formula & system & functional & remark & ΔG of the product complex vs. separated reactants (25 °C) [kJ/mol] \\
\hline
Si–Ge bond cleavage in SiH₂(GeH₃)-GeH₃ (a cluster model of SiGe) by HF₂⁻ in aqueous solution & etchant at 1 mol/L, no additional explicit waters, associative path & PBE0-D3(BJ)/SMD//B3LYP-D4 & this method missed its lab check; with so few waters the separated reactants lie too high, so the etchant seems too reactive & -37.5 \\
Si nitride Si-N bond cleavage by H₂PO₄⁻ (Si(NH₂)(OH)₂-N(SiH₃)₂ cluster, aqueous phase) & 3 additional explicit water molecules, 1 M etchant, associative mechanism & LC-ωPBE-D3(BJ)/SMD//B3LYP-D4 & this method missed its lab check & -15.0 \\